{"formula": "HfZn3AlGa2", "sg": "C2/m", "case": "C2/m order with 67% unlike pairs", "xc": "PBEsol", "average volume per atom [Å³ per atom]": 17.5}
{"formula": "WGe2 (tungsten digermanide)", "sg": "I4/mmm", "case": "ε_biax = +1.2% in the (110) plane", "xc": "HSE06", "average volume per atom [Å³ per atom]": 15.2}
{"formula": "CoCuInSb", "sg": "P2/m", "case": "+1.6% uniaxial strain along [010]", "xc": "MACE-MPA-0 (machine-learned potential)", "average volume per atom [Å³ per atom]": 18.2}
{"formula": "RhCoNaF6", "sg": "P312", "xc": "PET-OMat-S (machine-learned potential)", "average volume per atom [Å³ per atom]": 13.8}
{"formula": "Fr9Bi2Sb", "sg": "Immm", "xc": "PBEsol", "average volume per atom [Å³ per atom]": 50.8}
{"formula": "B2PAs", "sg": "R3m", "case": "ε_biax = -2.4% in the (10-10) plane", "xc": "r2SCAN-L", "average volume per atom [Å³ per atom]": 12.2}
{"formula": "In4C3", "sg": "R-3m", "xc": "r2SCAN", "average volume per atom [Å³ per atom]": 17.0}
{"formula": "InGaB2As4", "sg": "P1", "xc": "PBEsol", "average volume per atom [Å³ per atom]": 19.0}